Calculated properties

Crystal, Symmetry, Functional, Result
Y2IrSi, "P21/m, #11", r²SCAN, unscreened intraband plasma energy 3.07 eV; lowest unscreened intraband plasma energy over electric-field directions 2.44 eV; lowest plasmon energy ħω_pl 15.14 eV; plasmonic quality factor −ε_1/ε_2 at 633 nm 0.26; solar energy absorption of an opaque layer 44 %; daylight transmission at 10 nm thickness 39 %
Y4Se7, "P-42m, #111", r²SCAN, unscreened intraband plasma energy 4.02 eV; lowest unscreened intraband plasma energy over electric-field directions 0.69 eV; lowest plasmon energy ħω_pl 1.70 eV; photon-energy span of the clear window above the plasmon 0.44 eV; solar energy absorption of an opaque layer 60 %; daylight transmission at 10 nm thickness 82 %
Hf2WRu5B2, P4/mbm, r²SCAN, unscreened intraband plasma energy 2.10 eV; lowest unscreened intraband plasma energy over electric-field directions 2.00 eV; lowest plasmon energy ħω_pl 22.68 eV; onset of interband transitions 0.50 eV; solar energy absorption of an opaque layer 45 %; daylight transmission at 10 nm thickness 13 %
U2SbN2, "I4/mmm, #139", r²SCAN, "unscreened intraband plasma energy 1.40 eV; lowest plasmon energy ħω_pl 16.63 eV; solar energy absorption of an opaque layer 56 %; daylight transmission at 10 nm thickness 29 %; mean ε2 over 800–2500 nm (interband only, no Drude term) 16"
Pd3PtGa, "Pnma, #62", r²SCAN, unscreened intraband plasma energy 3.46 eV; lowest unscreened intraband plasma energy over electric-field directions 3.16 eV; plasmonic quality factor −ε_1/ε_2 at 633 nm 0.41; solar energy absorption of an opaque layer 35 %; daylight transmission at 10 nm thickness 23 %; width of the hyperbolic frequency range 0.00 eV
Mn3Rh, "Immm, #71", r²SCAN, unscreened intraband plasma energy 3.79 eV; lowest unscreened intraband plasma energy over electric-field directions 2.85 eV; lowest plasmon energy ħω_pl 10.97 eV; solar energy absorption of an opaque layer 44 %; daylight transmission at 10 nm thickness 16 %; width of the hyperbolic frequency range 0.00 eV
NiPtGa, "Pnma, #62", r²SCAN, unscreened intraband plasma energy 4.04 eV; lowest unscreened intraband plasma energy over electric-field directions 2.59 eV; lowest plasmon energy ħω_pl 14.74 eV; plasmonic quality factor −ε_1/ε_2 at 633 nm 0.21; solar energy absorption of an opaque layer 40 %; daylight transmission at 10 nm thickness 26 %
UOs3B2, "P6/mmm, #191", r²SCAN, unscreened intraband plasma energy 3.07 eV; lowest unscreened intraband plasma energy over electric-field directions 2.88 eV; lowest plasmon energy ħω_pl 18.16 eV; solar energy absorption of an opaque layer 43 %; daylight transmission at 10 nm thickness 18 %; width of the hyperbolic frequency range 0.00 eV
PdCuIn4, "P4/mmm, #123", r²SCAN, unscreened intraband plasma energy 7.56 eV; lowest unscreened intraband plasma energy over electric-field directions 7.21 eV; lowest plasmon energy ħω_pl 11.88 eV; plasmonic quality factor −ε_1/ε_2 at 633 nm 0.52; solar energy absorption of an opaque layer 22 %; daylight transmission at 10 nm thickness 17 %
Pd2Cu3Ga8, "Cmmm, #65", r²SCAN, unscreened intraband plasma energy 6.66 eV; lowest unscreened intraband plasma energy over electric-field directions 5.81 eV; lowest plasmon energy ħω_pl 14.73 eV; plasmonic quality factor −ε_1/ε_2 at 633 nm 0.43; solar energy absorption of an opaque layer 26 %; daylight transmission at 10 nm thickness 17 %
ZrPd2Al5, "I4/mmm, #139", r²SCAN, unscreened intraband plasma energy 3.97 eV; lowest unscreened intraband plasma energy over electric-field directions 2.72 eV; lowest plasmon energy ħω_pl 17.17 eV; solar energy absorption of an opaque layer 44 %; daylight transmission at 10 nm thickness 18 %; width of the hyperbolic frequency range 0.00 eV
MnGa4, Im-3m, r²SCAN, "unscreened intraband plasma energy 4.11 eV; lowest plasmon energy ħω_pl 14.73 eV; solar energy absorption of an opaque layer 49 %; daylight transmission at 10 nm thickness 16 %; mean ε2 over 800–2500 nm (interband only, no Drude term) 9.6"